First-principles data

ordered Mg$_{0.375}$Cd$_{0.625}$S$_{0.75}$Se$_{0.25}$ (Cm, No. 8), neutral vacant S site (site 3 of 6), 32-site supercell, all Δμ = 0 relative to the elemental phases
functional: rev-vdW-DF2
remark: doubtful: it includes the strain energy of another functional's geometry
defect formation enthalpy ΔH$_{f}$: 2.7 eV

La$_{2}$AsTe (R$\bar{3}$m, No. 166), neutral Te on the As site, 28-site supercell, all Δμ = 0 relative to the elemental phases
functional: DFT-r2SCAN
defect formation enthalpy ΔH$_{f}$: 0.2 eV

ordered In$_{0.25}$Ga$_{0.75}$Se$_{0.75}$S$_{0.25}$, neutral vacant S site in a sheet, 48-site supercell, all Δμ = 0 relative to the elemental phases
functional: DFT-PBEsol
defect formation enthalpy ΔH$_{f}$: 3.1 eV

ZrRuCo2B (P4/mmm), neutral Ru-on-Co antisite, 30-atom cell, from the pure elements
functional: DFT-r2SCAN
defect formation enthalpy ΔH$_{f}$: -0.4 eV

Pb$_{7}$Se$_{4}$Te$_{3}$ (Immm, No. 71), neutral vacant Se site (site 1 of 2), 28-site supercell, all Δμ = 0 relative to the elemental phases
functional: r²SCAN+SOC
remark: doubtful: it includes the strain energy of another functional's geometry
defect formation enthalpy ΔH$_{f}$: 2.3 eV

tantalum phosphide (TaP) (I4$_{1}$md, No. 109), neutral Al at an interstitial site, P-rich case, periodic cell with 36 atoms
functional: r²SCAN+D3(BJ)-ATM+SOC
remark: doubtful: it includes the strain energy of another functional's geometry
defect formation enthalpy ΔH$_{f}$: 3.5 eV

BaAgInP$_{2}$ (C2/m, No. 12), neutral vacant P site (3-fold site), 30-site supercell, all Δμ = 0 relative to the elemental phases
functional: DFT-HSE06
remark: doubtful: it includes the strain energy of another functional's geometry
defect formation enthalpy ΔH$_{f}$: 1.6 eV

Zn$_{3}$Se$_{2}$Te (P3m1, No. 156), neutral Cu at an interstitial site, 24-site supercell, all Δμ = 0 relative to the elemental phases
functional: DFT (LDA)
remark: doubtful: it includes the strain energy of another functional's geometry
defect formation enthalpy ΔH$_{f}$: 2.0 eV

RaHfO$_{3}$ (Pm$\bar{3}$m, No. 221), neutral O self-interstitial, 35-site supercell, all Δμ = 0 relative to the elemental phases
functional: DFT-r2SCAN
defect formation enthalpy ΔH$_{f}$: 4.0 eV

V2S (P4/nmm), neutral S-on-V antisite (14-fold site), 24-atom cell, V-rich
functional: HSE06+D3(BJ)
remark: doubtful: it includes the strain energy of another functional's geometry
defect formation enthalpy ΔH$_{f}$: 2.9 eV

Pt$_{2}$Pd$_{3}$ (I4/mmm, No. 139), neutral vacant Pd site (next to 4 Pd and 8 Pt), Pd-rich case, periodic cell with 25 atoms
functional: DFT-PBEsol
defect formation enthalpy ΔH$_{f}$: 1.3 eV

ScTiCu$_{4}$In$_{2}$ (P4/mmm, No. 123), neutral vacant In site (site 1 of 2), 32-site supercell, all Δμ = 0 relative to the elemental phases
functional: DFT-HSE06
remark: doubtful: it includes the strain energy of another functional's geometry
defect formation enthalpy ΔH$_{f}$: 2.5 eV

TaWS$_{3}$Te (P1, No. 1), neutral W on the S site (site 5 of 6), 24-site supercell, all Δμ = 0 relative to the elemental phases
functional: PET-OMAD-S (machine-learned potential)
remark: doubtful: it includes the strain energy of another functional's geometry
defect formation enthalpy ΔH$_{f}$: 5.0 eV

Pt2STe3, neutral Pt vacancy (next to 1 S and 5 Te) in a sheet, 36-atom cell, from the pure elements
functional: WC
remark: doubtful: it includes the strain energy of another functional's geometry
defect formation enthalpy ΔH$_{f}$: 2.5 eV

AgIn$_{4}$AlSe$_{8}$ (P$\bar{4}$2m, No. 111), neutral O at an interstitial site, 28-site supercell, all Δμ = 0 relative to the elemental phases
functional: PBEsol+D3
remark: doubtful: it includes the strain energy of another functional's geometry
defect formation enthalpy ΔH$_{f}$: -1.3 eV

Zn2In3AlO8 (R-3m), neutral O interstitial, 28-atom cell, from the pure elements
functional: DFT (LDA)
remark: doubtful: it includes the strain energy of another functional's geometry
defect formation enthalpy ΔH$_{f}$: 1.1 eV